Simulation summary

4H-silicon carbide, Ca-on-C substitution, 4H host, Ca at a hexagonal C site (off-site relaxed), charge +3, 1 unpaired electron, without free-carrier scattering, averaged over all directions | PBEsol (partly with r2SCAN force constants) + T-matrix and Boltzmann transport (remark: the same calculation in r2SCAN missed its lab check on dopants that give free carriers; the defect's scattering is probably a little low; leaves out scattering by the defect's spin or reorientation; may not be converged in the phonon mesh; rough, as its electronic state depends on the k-points) | κ_ph (T = 300 K, n_def = 1 × 10¹⁷ cm⁻³): 422 W m⁻¹ K⁻¹ | lattice thermal conductivity at 300 K for a defect concentration of 1 × 10¹⁸ cm⁻³: 399 W m⁻¹ K⁻¹ | k_L (300 K, defect conc. 1e19 cm⁻³): 292 W m⁻¹ K⁻¹ | lattice thermal conductivity κ_L (300 K, 1e20 defects/cm³): 128 W m⁻¹ K⁻¹